crystal; system; method; remark; core-level Zr 3d5/2 binding energy (from the vacuum level of the adsorbate-free surface, calibrated to one measured line) [eV]
bare monoclinic ZrO2(-111); "surface Zr atom (bonded to H and 6 O; 1.3 Å below the adsorbate-free surface's top heavy atom) beside reacted SiHMe3 (split into C3H9Si (on O) and H (on Zr)), coverage 0.75 per nm²"; HSE06 ΔSCF on r2SCAN+rVV10 geometries; "its lab check passed, but had no case like this; its calibration, in a metal, may not carry over; other products may be lower; less sure for a transition metal in a compound"; 186.41